DFT results

## SrCaFeN2 (C2/m), -2.25% uniaxial strain along [100]
AK13 results
magnetic moment: 0.00 μB/atom

## Nb₃VS₁₀ (Pm, No. 6)
r2SCAN+D3(BJ) results
formation energy: -0.86 eV/atom

## Nb₄CdGaC₂ (P6̄m2, No. 187)
DFT-PBEsol results
volume: 14.8 Å³/atom

## Na₂InBO₄ (I4̄, No. 82)
DFT (r2SCAN) results
remark: doubtful
hole mass (harmonic mean over directions): 3.049 m_e

## CdMnSSe (Pmm2, No. 25), FM state
hybrid DFT (HSE06) results
magnetic moment: 1.25 μB/atom

## Ba2AlNbO6 (Fm-3m), -1% biaxial strain in the (111) plane
DFT-PBEsol results
energy relative to the unstrained cell: 3.324 meV/atom
mean in-plane stress, positive in tension: -4.031 GPa

## YCoZn₄ (F4̄3m, No. 216), at p = 5 GPa
rSCAN results
volume: 14.6 Å³/atom

## CoPd₂ (Cmcm, No. 63), up-up-down-down magnetic structure
DFT-PBEsol results
density of states within about 0.4 eV of the Fermi level: 1.600 states/eV per atom
largest spin moment on one atom: 1.959 μB
energy relative to the parallel start: 192.0 meV per Co atom

## TiSnTaS6 (R3), +1.6% biaxial strain in the (0001) plane, other dimensions held
PBEsol+DMFT results
theoretical band gap: 0.00 eV

## Cd₂Hg₃ZnS₆ (Cm, No. 8)
DFT (r2SCAN) results
theoretical smallest direct gap: 0.644 eV

## AlB₄P₃As₂ (R3m, No. 160)
DFT (r2SCAN) results
formation energy: -0.24 eV/atom

## TaNbPd6 (P21/m), at 8 GPa
DFT (r2SCAN) results
volume: 14.8 Å³/atom

## VTi₅C₆ (C2/m, No. 12)
DFT (r2SCAN) results
density: 5.048 g/cm³
mean distance to the nearest neighbour: 2.132 Å
lattice constant a: 5.267 Å
lattice constant b: 9.119 Å
lattice constant c: 5.265 Å
β of the conventional cell: 109.5 °

## Ni₅Ag₄ (I4/mmm, No. 139)
DFT-PBEsol results
formation energy: 0.23 eV/atom

## CaWSe₄ (I4₁/a, No. 88)
DFT-PBEsol results
bulk modulus: 41 GPa

## V₂Re₂STe₇ (P3m1, No. 156)
rVV10 results
volume: 25.6 Å³/atom